DFT results

PBEsol run on ruthenium monoaluminide [Pm-3m, no. 221], O atoms dispersed at random in the lattice interstices, 11.8 defects per 100 lattice sites finished: N(EF) = 0.53 states/(eV atom)
DD-PBE0 run on hydrogen interstitial (H_i) in a-In-Ga-Zn-O with In:Ga:Zn = 1:4:1, 174-atom cell, configuration 4, Fermi energy at the conduction band edge, ½H2 reference (remark: a learned potential made the glass; not checked against measurements) finished: min. E_f over sites (charge state +1) = -0.51 eV, defect formation energy at the lowest-energy site (q = -1, only the hydride counted for q = -1) = 0.22 eV, most-stable-site formation energy (charge -1, OH plus two adjacent trapped electrons) = -0.75 eV
r²SCAN+rVV10//rev-vdW-DF2 run on surface reaction cyclo[C(CCH2)CHCHCHCH](ads) → cyclo[C(CCH)CHCHCHCH](ads) + H(ads) on IrAl(110) with mixed Al/Ir termination (remark: the same calculation in rev-vdW-DF2 missed its lab check) finished: forward barrier Ea,fwd, referenced to the adsorbed reactant = 0.69 eV, Ea,app (from the gas-phase reactant) = -2.85 eV
HSE06-D3(BJ)//r²SCAN+rVV10 run on OH-terminated amorphous TiO2 (4.1 OH nm⁻²), reaction O-[C6H11]* + Hf(NMe2)4 → O-Hf(NMe2)3* + [C6H11]NMe2 (Hf(NMe2)4 = tetrakis(dimethylamido)hafnium) at a full inhibitor layer of 3-hexyne (bound by hexyne + H* → C6H11*; 2.7 per nm²), slab cell with a surface area of 1.46 nm² (remark: not checked against measurements; one patch of a glass that a learned potential made) finished: TS energy relative to separated reactants = 0.29 eV, activation barrier from the adsorbed state = 0.97 eV, energy of the adsorbed products relative to the separated reactants = -1.66 eV, ΔEr for non-interacting reactants going to non-interacting products = -1.28 eV
harmonic transition-state theory on r²SCAN+rVV10//rev-vdW-DF2 run on Br-transfer step from adsorbed Al(CH3)Br2 to the Mo(111) surface, Al(CH3)Br2* → Al(CH3)Br* + Br* (remark: the same calculation in rev-vdW-DF2 missed its lab check on barriers) finished: log10(kf/s⁻¹) at 200 °C = 9.8, log10(kf/s⁻¹) at 300 °C = 10.2, log10(kf/s⁻¹) at 400 °C = 10.5, 300 °C reverse rate constant per site at unit coverages, log10(k/s⁻¹) = 6.6, log10 of the reaction probability per gas-surface collision at 300 °C = 0.0
HSE06 on r²SCAN geometries run on amorphous InGaO_x (In/Ga = 1/1), H atom (neighbours Ga at 1.64 Å (which has 3 O), In at 2.02 Å (5 O); nearest O at 2.52 and 2.60 Å; H at 2.21 Å) at an O vacancy holding two H (charge 0; as two H on metals; the missing O was bonded to 1 In and 2 Ga; nearest metals Ga at 1.9 Å, Ga at 2.0 Å, In at 2.2 Å, In at 3.5 Å and Ga at 3.7 Å) (remark: such values missed their lab check, which had only other elements; a learned potential made the glass) finished: C_Q(²H) = 0.084 MHz, η (EFG) = 0.07
r²SCAN on HSE06 geometries run on monoclinic hafnium(IV) oxide [P21/c, no. 14], hafnium-site copper (Cu_Hf), charge 0, spin 1/2, about C1 symmetry, nucleus: Hf with 7 O at 2.04 to 2.24 Å, 2.09 Å from the atom with the most spin (remark: hardly checked against measurements for such a metal; a lower, rearranged state exists; the isotropic part lacks core polarization) finished: isotropic hyperfine coupling constant of ¹⁷⁷Hf = -20.4 MHz, dipolar ¹⁷⁷Hf hyperfine coupling constant T (A∥ = a_iso + 2T) = -0.69 MHz
ωB97M-V//ωB97X-D3(BJ) run on gas-phase dissociation Rh(EtCp)(CO)2⁺ → Rh(CO)2 + EtCp⁺ (remark: not checked against measurements; a ground state's spin is unsure) finished: ΔE of dissociation at 0 K = 4.58 eV
rev-vdW-DF2 run on P on S's site beside a vacancy of S in the same plane in free-standing monolayer 2H-MoS2 finished: stable charge state at midgap Fermi level = -1 e
r²SCAN+rVV10 run on β-Si3N4(0001) with 6.0 NH2 and 6.0 NH per nm², band of the antisymmetric Mo-F stretch of F bonded to Mo (mixed with the wag of NH2 bonded to Si; motion of the slab's own bonds; 5 modes per cell) at the reacting site before the step N-MoF5* + NH3 → N-MoF4(NH2)* + HF (earlier: MoF6 binds at N-H and loses F as HF; one surface proton had also moved), 1.5 nm² cell finished: d_avg of the bonds involved in the stretching mode = 1.901 angstrom, bond-projected interatomic force constant in Cartesian coordinates = 16.9 eV/Å²
r2SCAN run on titanium(III) nitride [Fm-3m, no. 225], under uniaxial tension along [221], all other stress components relaxed (remark: past the first instability in r2SCAN) finished: ΔV/V0 at 15% tensile strain = 8.4 %, ΔV/V0 at 17.5% tensile strain = 9.9 %, ΔV/V0 at 20% tensile strain = 11.3 %, ΔV/V0 at 22.5% tensile strain = 12.8 %, ΔV/V0 at 25% tensile strain = 14.6 %, ΔV/V0 at 27.5% tensile strain = 16.5 %
ωB97M-V//ωB97X-D3(BJ) run on gas-phase dissociation Y(EtCp)3 → Y(EtCp)2 + EtCp (remark: not checked against measurements) finished: dissociation energy at 0 K = 4.15 eV